DFT results

crystal & symmetry & system & method & result \\
\hline
tetragonal SrMgIn₃ & I4̄m2 & point defect Pb_In (5-fold site), 1 out of 15 & HSE12s & DOS near EF (about ±0.4 eV) 0.260 states/eV per atom \\
monoclinic Ba₃Sr₃Ir₃AlGa₂ & Cm & - & DFT (PBEsol) & bulk modulus B0 24 GPa \\